Calculated properties

Q: What does AM05 give for AsKLi2 [Pmmn]?
A: The cell volume per atom is 23 A^3/atom.

Task: estimate the PET-MAD-S 1.6 (machine-learned potential) result for Ag6MgRh2Sc7 [I4mm].
Answer: ΔEf -0.4 eV atom⁻¹

Task: estimate the PBEsol result for a Nb atom occupying a Si lattice site (Nb_Si) in orthorhombic platinum silicide (1 in 16).
Answer: D(E) averaged from about 0.4 eV below to about 0.4 eV above EF 0.307 states/eV per atom

Q: What does PET-MAD-S 1.6 (machine-learned potential) give for Ge4Ir [Ccce] (remark: doubtful: it relaxed to a cell whose proportions differ from the given one's by over 8%)?
A: The compression modulus is 106 GPa.

Task: estimate the HISS result for a Ti atom occupying a vanadium lattice site (Ti_V) (site 1 of 3) in PdRh4V5 [P4/mmm] (10% Ti) (remark: doubtful: the cell isn't fully relaxed).
Answer: D(E) averaged from about 0.4 eV below to about 0.4 eV above EF 0.683 states/eV per atom

Q: What does PBEsol+DMFT give for Pd4W [I4/m]?
A: The max. long-lived d moment (PM state) is 0.028 μB, the max. d-shell μ_inst is 0.770 μB and the quasiparticle mass enhancement is 1.028.

Task: estimate the r2SCAN+D3(BJ) result for a Bi atom occupying a Si lattice site (Bi_Si) in orthorhombic silicon diselenide [Ibam] (1 in 16).
Answer: mean dopant–neighbour distance over the 4 closest atoms 2.813 Å and ΔV/V (per-atom volumes) 2.489 %

Task: estimate the r²SCAN result for a neutral N vacancy defect (Vac_N) (next to 5 Ta) in MoN6Ta5 [P31m] (36-atom cell).
Answer: avg. 1NN radial relaxation around the defect (+ outward, − inward) -0.049 Å and max. displacement of host atoms 0.179 Å